First-principles data

At the ωB97M-V//ωB97X-D3(BJ) level, MoI2⁻ formation by gas-phase elimination of atomic O from MoOI2⁻ (remark: not checked against measurements) shows a dissociation energy at 0 K of 6.02 eV.

At the rev-vdW-DF2 level, the reaction Ir(EtCp)(chd)(g) + 69/2 H2O2(g) → Ir(s) + 13 CO2(g) + 43 H2O(g) (chd: 1,3-cyclohexadiene) (remark: this method missed its lab check, putting depositions too far uphill) shows a ΔEel for the reaction of -107.11 eV, a free energy change of the reaction at 200 °C, 1 bar of each gas of -121.17 eV, a free energy change of the reaction at 300 °C, 1 bar of each gas of -123.94 eV and a free energy change of the reaction at 400 °C, 1 bar of each gas of -126.64 eV.

According to HSE06, a Pd_Si center in α-quartz silica [P3221] (N↑ − N↓ equivalent to 1 μB at q = -1 and 0 μB at q = -2, higher-lying local minimum at q = -1) (remark: a lower state was found) has a (−1/−2) level relative to the valence band maximum of 4.97 eV and a (−1/−2) level's depth below the conduction band minimum of 2.85 eV.

At the LDA level, a WSe2-on-WSe2-on-MoSe2 trilayer whose bottom, middle and top layers occupy AbA, BaB and AcA sites (stacking sequence read from the bottom up, capital letters denote anions, lattice-matched by strain) (remark: not checked against measurements) shows an energy of the valence band top measured from the vacuum level above of -5.181 eV and a CB edge position vs. top vacuum level of -4.192 eV.